Computed values

Sr3Cu2O5 (Immm) was studied in LDA, where its density of states within about 0.4 eV of the Fermi energy equals 0.198 states/eV per atom.